Simulation summary

K<sub>2</sub>PbHgF<sub>6</sub> (P4mm, #99) by r2SCAN → electrons per atom (filled shells, K 3p) 6.0, band centre from the valence band top (filled shells, K 3p) -12.51 eV, electrons per atom (filled shells, Pb 6s) 1.8, band centre from the valence band top (filled shells, Pb 6s) -5.12 eV, electrons per atom (filled shells, Pb 6p) 0.7, band centre from the valence band top (filled shells, Pb 6p) -3.88 eV
Sc2Se3 (R-3m) by r²SCAN+rVV10 → volume 26 Å³ per atom
C<sub>16</sub>H<sub>12</sub>O<sub>2</sub>S (P-1, #2) by r²SCAN+rVV10 → energy above hull 203 meV/atom, cohesive energy 5.25 eV/atom, density 1.49 g/cm³
Pt<sub>2</sub>Te<sub>4</sub>Cl (R-3m, #166) by r²SCAN+rVV10 → states at the Fermi level per eV per atom of its element (Pt 5d) 0.078, states at the Fermi level per eV per atom of its element (Te 5s) 0.009, states at the Fermi level per eV per atom of its element (Te 5p) 0.31, states at the Fermi level per eV per atom of its element (Cl 3p) 0.19
Hf5Nb (P-62m) by r2SCAN → interband ε2 (3 eV) 17, interband ε2 (5 eV) 7.5
Ti<sub>3</sub>AuO (Pm-3m, #221) by r2SCAN → bulk modulus 179 GPa
InGaS<sub>2</sub> (I4/mcm, #140) by r2SCAN → computed band gap 0.2 eV
Rh<sub>3</sub>Zn<sub>2</sub>Ga (P4/mmm, #123) by r2SCAN → mean interband ε2 from 800 to 2500 nm 15
K2 Lu1 O8 Rb1 V2 (P-3m1, no. 164) by HSE06 → computed band gap 5.0 eV
VNi<sub>2</sub>Al<sub>5</sub> (I4/mmm, #139) by r2SCAN → quadrupole coupling size (Ni) 7.00 MHz, highest NQR line (Ni) 3.50 MHz
HfCo<sub>6</sub>Si<sub>6</sub> (P6/mmm, #191) by r2SCAN → bulk modulus 222 GPa
YAu<sub>2</sub>In<sub>4</sub> (P2<sub>1</sub>/m, #11) by r2SCAN → mean Bader charge (Y) 1.65 e, mean Bader charge (Au) -1.30 e, mean Bader charge (In) 0.24 e
Rb<sub>2</sub>MoS<sub>3</sub> (P-1, #2) by r²SCAN+rVV10 → electrons per atom (filled shells, Rb 4p) 6.0, band centre from the valence band top (filled shells, Rb 4p) -11.76 eV, electrons per atom (filled shells, Mo 4d) 5.0, band centre from the valence band top (filled shells, Mo 4d) -3.74 eV, electrons per atom (filled shells, S 3p) 4.7, band centre from the valence band top (filled shells, S 3p) -3.53 eV
Zr<sub>2</sub>FeIr<sub>2</sub>CuAl<sub>2</sub> (P-4m2, #115) by r2SCAN → field gradient Vzz (Cu) -0.42 ×10²¹ V/m², field gradient's asymmetry (Cu) 0.00, quadrupole coupling size (Cu) 2.22 MHz, highest NQR line (Cu) 1.11 MHz, field gradient Vzz (Al) -0.37 ×10²¹ V/m², field gradient's asymmetry (Al) 0.95
Zn<sub>5</sub>Te<sub>4</sub>Se (P3m1, #156) by r²SCAN shifted to the HSE06 gap + spin-orbit coupling → refractive index at long wavelengths 2.67, electronic permittivity 7.14, refractive index at 589 nm 2.90, birefringence at long wavelengths 0.041, birefringence at 589 nm 0.046, onset of direct absorption at 1 per μm 1.73 eV
La<sub>3</sub>RuAl (P-1, #2) by r2SCAN → interband ε2 (0.5 eV) 83, interband ε2 (0.75 eV) 54, interband ε2 (1 eV) 36, interband ε2 (1.25 eV) 32, interband ε2 (1.5 eV) 30, interband ε2 (2 eV) 20
Ca<sub>3</sub>Hf<sub>3</sub>WN<sub>8</sub> (R-3m, #166) by HSE06 → computed least direct gap 1.36 eV, computed band gap with spin-orbit coupling 1.30 eV, computed least direct gap with spin-orbit coupling 1.30 eV
NaZr<sub>2</sub>AsTe<sub>2</sub> (R-3m, #166) by r²SCAN+rVV10 → unscreened plasma energy of free electrons 3.07 eV, least unscreened plasma energy over polarisations 0.90 eV, lowest plasmon 1.34 eV, width of clear window above plasmon 0.00 eV, sunlight absorbed by an opaque piece 59 %, daylight through a 10 nm film 42 %
Ca<sub>2</sub>AgGe (P4/mmm, #123) by r2SCAN → electrons per atom (filled shells, Ag 4d) 9.9, band centre from the Fermi level (filled shells, Ag 4d) -4.98 eV, electrons per atom (filled shells, Ge 4s) 1.8, band centre from the Fermi level (filled shells, Ge 4s) -8.03 eV, electrons per atom (filled shells, Ge 4p) 3.7, band centre from the Fermi level (filled shells, Ge 4p) -1.80 eV
CoVO<sub>4</sub> (C2/m, #12) by r²SCAN+U → bulk over shear modulus 2.03, longitudinal sound speed 8.23 km/s, transverse sound speed 4.49 km/s, mean sound speed 5.01 km/s, Debye temperature 679 K, minimum lattice thermal conductivity 2.0 W/(m K)
H<sub>2</sub>Te<sub>2</sub>O<sub>3</sub>F<sub>4</sub> (Fdd2, #43) by r²SCAN+rVV10 → electron effective mass 2.50 electron masses
Mg6NiCu5 (Immm) by r2SCAN → formation energy -0.1 eV per atom
CsTl2NpBr8 (P2/m) by r²SCAN+U → plasma frequency 0.29 eV, rms Fermi velocity 1.14 ×10⁵ m/s, resistivity times mean free path 729 ×10⁻¹⁶ Ω m², lowest plasma frequency 0.18 eV, highest plasma frequency 0.43 eV, resistivity times mean free path along best axis 394 ×10⁻¹⁶ Ω m²
Ca<sub>2</sub>LaY (P4mm, #99) by r2SCAN → resistivity times mean free path along worst axis 90.6 ×10⁻¹⁶ Ω m², spin polarisation of current -15 %